Calculated properties

r2SCAN gives MoIrZn2 [P4mm] an Ir quadrupolar coupling magnitude of 17.6 MHz and a highest pure quadrupole resonance frequency of iridium of 8.78 MHz.

r2SCAN+rVV10 predicts that AuBa3As [C2/m] has an As quadrupolar coupling magnitude of 14.9 MHz and a highest pure quadrupole resonance frequency of arsenic of 7.87 MHz.

r2SCAN predicts that Pd2HgLiF8 [C2/m] has a Hg quadrupolar coupling magnitude of 149 MHz and a highest pure quadrupole resonance frequency of mercury of 76.7 MHz.

r2SCAN gives IrCoFeNb [Pmmm] an Ir quadrupolar coupling magnitude of 162 MHz and a highest pure quadrupole resonance frequency of iridium of 83.3 MHz.

r2SCAN predicts that NiAuSn6 [R-3] has an Au quadrupolar coupling magnitude of 62.4 MHz and a highest pure quadrupole resonance frequency of gold of 31.2 MHz.

r2SCAN predicts that MgIr4B4 [P42/nmc] has an Ir quadrupolar coupling magnitude of 141 MHz, a highest pure quadrupole resonance frequency of iridium of 80.6 MHz and a quadrupole asymmetry parameter for boron of 0.45.

r2SCAN gives AuIrLa2 [R-3m] an Ir quadrupolar coupling magnitude of 78.6 MHz, a highest pure quadrupole resonance frequency of iridium of 39.3 MHz, a principal EFG component V_zz at the Au site of 0.95 ×10²¹ V/m², a quadrupole asymmetry parameter for gold of 0.00, an Au quadrupolar coupling magnitude of 12.5 MHz and a highest pure quadrupole resonance frequency of gold of 6.27 MHz.

r2SCAN predicts that La3PdPt2Pb3 [P-62m] has a Pd quadrupolar coupling magnitude of 4.74 MHz, a highest pure quadrupole resonance frequency of palladium of 1.42 MHz, a principal EFG component V_zz at the Pt site of 33.6 ×10²¹ V/m² and a quadrupole asymmetry parameter for platinum of 0.00.

r2SCAN+rVV10 gives K3NpSb3Se8 [R-3m] a Sb quadrupolar coupling magnitude of 34.2 MHz and a highest pure quadrupole resonance frequency of antimony of 9.07 MHz.

r2SCAN+rVV10 predicts that CH6Cl3HgN [P3_2] has a Hg quadrupolar coupling magnitude of 369 MHz and a highest pure quadrupole resonance frequency of mercury of 185 MHz.

r2SCAN predicts that BaCa2Ga2 [C2/m] has a Ca quadrupolar coupling magnitude of 2.21 MHz, a highest pure quadrupole resonance frequency of calcium of 0.458 MHz, a principal EFG component V_zz at the Ga site of 4.34 ×10²¹ V/m², a quadrupole asymmetry parameter for gallium of 0.19, a Ga quadrupolar coupling magnitude of 17.9 MHz and a highest pure quadrupole resonance frequency of gallium of 9.02 MHz.

r2SCAN predicts that AuIrS2O8 [C2/m] has an Ir quadrupolar coupling magnitude of 128 MHz and a highest pure quadrupole resonance frequency of iridium of 64.0 MHz.

r2SCAN gives Zn6AuNi [C2/m] an Au quadrupolar coupling magnitude of 103 MHz and a highest pure quadrupole resonance frequency of gold of 57.4 MHz.

r2SCAN gives Hg2PdCs2H4 [I4/mmm] a Hg quadrupolar coupling magnitude of 419 MHz and a highest pure quadrupole resonance frequency of mercury of 210 MHz.

r2SCAN+rVV10 predicts that Ga2PdBa8 [C2/m] has a Ga quadrupolar coupling magnitude of 10.7 MHz and a highest pure quadrupole resonance frequency of gallium of 5.52 MHz.

r2SCAN gives IrCoFe4 [C2/m] an Ir quadrupolar coupling magnitude of 32.2 MHz and a highest pure quadrupole resonance frequency of iridium of 17.4 MHz.

r2SCAN predicts that IrNi3Cr [P2_1/m] has an Ir quadrupolar coupling magnitude of 46.6 MHz and a highest pure quadrupole resonance frequency of iridium of 23.6 MHz.

r2SCAN gives GdAu2Si2 [I4/mmm] an Au quadrupolar coupling magnitude of 165 MHz, a highest pure quadrupole resonance frequency of gold of 82.6 MHz, a principal EFG component V_zz at the Si site of 0.16 ×10²¹ V/m² and a quadrupole asymmetry parameter for silicon of 0.35.

r2SCAN predicts that Sn4AuPt3Ca2 [P-4m2] has an Au quadrupolar coupling magnitude of 34.3 MHz and a highest pure quadrupole resonance frequency of gold of 17.1 MHz.

r2SCAN+rVV10 predicts that Au2BaTe2 [I4_1/amd] has an Au quadrupolar coupling magnitude of 573 MHz and a highest pure quadrupole resonance frequency of gold of 287 MHz.

r2SCAN+rVV10 predicts that CdHgCs2Br6 [P2_1/c] has a Hg quadrupolar coupling magnitude of 119 MHz and a highest pure quadrupole resonance frequency of mercury of 62.9 MHz.

r2SCAN gives IrNi4La2Ge3 [P-4m2] an Ir quadrupolar coupling magnitude of 36.9 MHz and a highest pure quadrupole resonance frequency of iridium of 18.5 MHz.

r2SCAN+rVV10 predicts that ZnIrBa2N [P4/mmm] has an Ir quadrupolar coupling magnitude of 1096 MHz and a highest pure quadrupole resonance frequency of iridium of 548 MHz.

r2SCAN predicts that PtRuNb [Cmcm] has a Ru quadrupolar coupling magnitude of 4.55 MHz, a highest pure quadrupole resonance frequency of ruthenium of 1.29 MHz, a principal EFG component V_zz at the Pt site of 2.85 ×10²¹ V/m² and a quadrupole asymmetry parameter for platinum of 0.91.